Computed values

| formula | symmetry | functional | remark | mixing energy relative to AgCl and KCl in the Fm$\bar{3}$m structure [meV per atom] |
|---|---|---|---|---|
| KAg$_{3}$Cl$_{4}$ | Pm$\bar{3}$m, #221 | PET-OMAD-S (machine-learned potential) | doubtful: the cell and its end members may not have kept one structure | 64.86 |
| K3AgCl4 | Pm-3m | PBE+D4 | doubtful: the cell and its end members may not have kept one structure | 62.38 |